Computed values

[HSE06] rhombohedral ordered Cd0.25Zn0.75S in #160, at 3 GPa: a-axis length = 3.851 Å, lattice parameter c = 38.22 Å, density ρ = 4.432 g/cc, nearest-neighbor distance averaged over all atoms = 2.339 Å
[r2SCAN] trigonal BiIn6P3Sb2 in #156: lowest Γ-point phonon frequency excluding acoustic modes (imaginary reported as negative) = 21.03 cm^-1
[r2SCAN] ZrFeRhGa in F-43m, +1.5% biaxial strain in the (001) plane, other dimensions held: average DOS within approximately ±0.2 eV of the Fermi level = 0.109 states/eV per atom, E_strained − E_unstrained = 8.795 meV/atom, mean in-plane stress σ∥ (positive = tensile) = 6.234 GPa
[r2SCAN] Mg2Zn2Se3Te in C2: bulk modulus = 53 GPa